Calculated properties

formula; space group; functional; result
α-Mg2C3; -; PET-OMat-S (machine-learned potential); volume per atom 12.9 Å³ per atom
CaCoAsO4F; #15; TPSSh; "calculated largest gap near EF 3.173 eV; calculated energy of the lowest unoccupied state relative to the highest occupied state 3.173 eV; highest spin magnetic moment among all atomic sites 2.707 μB"